Simulation summary

MgZnCdSSe<sub>2</sub> (space group Cc) by SOGGA11 -> volume per atom 26.1 Å³/atom